Computed values

compound; method; net Bader charge on the adsorbate [e]; work function change on adsorption (one adsorbate per 1.16 nm²) [eV]; highest harmonic wavenumber of the adsorbate [cm-1]
CHCCH(CH)O adsorbed on Rh(100); rev-vdW-DF2; -0.90; -0.44; 2967